Calculations on As-site Ni (Ni_As) in CsAsSe2 (#61) with r2SCAN+rVV10 with HSE06 band edges yield a number of unpaired electrons in the -1 charge state of 2 and a number of unpaired electrons in the -2 charge state of 1.

With r2SCAN+rVV10 with HSE06 band edges, we obtain for an As antisite on the In site (As_In) in In2AsP (#115) (remark: further charges may be stable) a number of unpaired electrons in the +2 charge state of 0.00, a number of unpaired electrons in the +1 charge state of 1 and a number of unpaired electrons in the 0 charge state of 0.00.

With r2SCAN+rVV10 with HSE06 band edges, we obtain for a vacant Se site (Va_Se) in In2TeSe (#187) a number of unpaired electrons in the 0 charge state of 0.00 and a number of unpaired electrons in the -1 charge state of 1.

Calculations on Se-site N (N_Se) in Ag2PSe3 (#19) (4a position with (x, y, z) = (0.24, 0.2, 0.79)) with r2SCAN with HSE06 band edges (remark: further charges may be stable) yield a number of unpaired electrons in the 0 charge state of 1 and a number of unpaired electrons in the -1 charge state of 0.00.